We ran r2SCAN on a freestanding 1.24-nm-thick (111)-oriented thin film of TiSi2 (titanium disilicide) (space group Fddd) (with a the shortest axis and c the longest, 20 atomic layers, both faces Si-terminated and cut 0.28 Å above the next Si layer, with 4.4 H atoms/nm² adsorbed in an ordered layer on the top face) and found that its z(H) − z(highest film atom) is 0.32 Å and its smallest H adatom–Si nearest-neighbour separation is 1.53 Å.